Simulation summary

r2SCAN+rVV10 on r2SCAN geometries predicts that one impact of a neutral 75 eV Ar atom on clean Cu(111) surface (polar angle 0°, aim offset 0.1 Å from the middle of the largest open gap between the top atoms, incoming line 1.36 Å from Cu (top) and 1.47 Å from Cu (top), 0 K substrate, at the moment the projectile feels the largest force) (remark: not checked against measurements; one trajectory, not a mean) has a potential energy relative to the slab at rest and the projectile at infinity of 35.92 eV.